First-principles data

Compound & System & Theory & Result \\
\hline
the gas-phase ligand exchange InCp + AlH3 → InH + AlH2Cp & - & ωB97X-D3(BJ) & In-H distance (new bond in the first product) 1.84 Å; In-H Mayer bond order (new bond in the first product) 0.95; Hirshfeld charge on the In in the first product 0.23 e; Al-C distance (new bond in the second product) 2.23 Å; Al-C Mayer bond order (new bond in the second product) 1.88; Hirshfeld charge on the Al in the second product 0.40 e \\
gaseous InHI2 & name: hydridodiiodoindium & ωB97X-D3(BJ) & In-H distance 1.699 Å; In-I distance (center to ligand) 2.607 Å; H-In-I angle 123 degrees; I-In-I angle 115 degrees \\
gaseous [InH2(NH2)]2 & - & PBE0-D3(BJ) & In-H distance (centre to ligand) 1.722 Å; In-N distance (centre to ligand) 2.218 Å; intrinsic atomic orbital charge on the central In 0.69 e; Bader charge on the central In 1.29 e; distance between the two central atoms 3.316 Å \\
gaseous InH2(nPr) & - & PBE0-D3(BJ) & In-H distance (centre to ligand) 1.733 Å; In-C distance (centre to ligand) 2.168 Å; intrinsic atomic orbital charge on the central In 0.66 e; Bader charge on the central In 1.13 e \\
gaseous InH3(NMe3) & name: trihydrido(trimethylamine)indium & ωB97X-D3(BJ) & In-H distance (center to ligand) 1.739 Å; In-N distance 2.345 Å; H-In-H angle 119 degrees; H-In-N angle 97 degrees \\
gaseous [InH2(SH)]2 & - & PBE0-D3(BJ) & In-H distance (centre to ligand) 1.710 Å; In-S distance (centre to ligand) 2.602 Å; intrinsic atomic orbital charge on the central In 0.52 e; Bader charge on the central In 1.17 e; distance between the two central atoms 3.588 Å \\
the gas-phase ligand exchange In(CH3)3 + AlH3 → InH(CH3)2 + AlH2(CH3) & - & ωB97X-D3(BJ) & In-H distance (new bond in the first product) 1.74 Å; In-H Mayer bond order (new bond in the first product) 0.93; Hirshfeld charge on the In in the first product 0.55 e; Al-C distance (new bond in the second product) 1.95 Å; Al-C Mayer bond order (new bond in the second product) 1.07; Hirshfeld charge on the Al in the second product 0.52 e \\
gaseous InH3 & - & PBE0-D3(BJ) & In-H distance (centre to ligand) 1.725 Å; intrinsic atomic orbital charge on the central In 0.55 e; Bader charge on the central In 1.10 e \\
gaseous InH2Cl & name: chlorodihydridoindium & ωB97X-D3(BJ) & In-H distance (center to ligand) 1.700 Å; In-Cl distance 2.334 Å; Cl-In-H angle 113 degrees; H-In-H angle 134 degrees \\
gaseous InH(NEtMe) & name: (ethylmethylamido)hydridoindium & ωB97X-D3(BJ) & In-H distance (center to ligand) 1.764 Å; In-N distance 2.035 Å; H-In-N angle 112 degrees \\
gaseous InH2(OiPr)⁺ & doublet, cation of: dihydrido(isopropoxo)indium & ωB97X-D3(BJ) & In-H distance (center to ligand) 1.674 Å; In-O distance 2.234 Å; H-In-H angle 159 degrees; H-In-O angle 101 degrees \\
gas-phase ligand exchange between InF$_3$ and AlH(CH$_3$)$_2$ to form InHF$_2$ and Al(CH$_3$)$_2$F & - & ωB97X-D3(BJ) & In-H distance (new bond in the first product) 1.68 Å; In-H Mayer bond order (new bond in the first product) 0.96; Hirshfeld charge on the In in the first product 0.80 e; Al-F distance (new bond in the second product) 1.67 Å; Al-F Mayer bond order (new bond in the second product) 1.06; Hirshfeld charge on the Al in the second product 0.65 e \\
gaseous InH2(NH3)⁺ & singlet, cation of: amminedihydridoindium & ωB97X-D3(BJ) & In-H distance (center to ligand) 1.673 Å; In-N distance 2.308 Å; H-In-H angle 156 degrees; H-In-N angle 102 degrees \\
gaseous InH2(OiPr) & name: dihydrido(isopropoxo)indium & ωB97X-D3(BJ) & In-H distance (center to ligand) 1.713 Å; In-O distance 1.982 Å; H-In-H angle 134 degrees; H-In-O angle 113 degrees \\
gaseous InH(OtBu)⁺ & singlet, cation of: (tert-butoxo)hydridoindium & ωB97X-D3(BJ) & In-H distance (center to ligand) 1.647 Å; In-O distance 1.888 Å; H-In-O angle 174 degrees \\
gaseous InH(OiPr)⁺ & singlet, cation of: hydrido(isopropoxo)indium & ωB97X-D3(BJ) & In-H distance (center to ligand) 1.645 Å; In-O distance 1.888 Å; H-In-O angle 173 degrees \\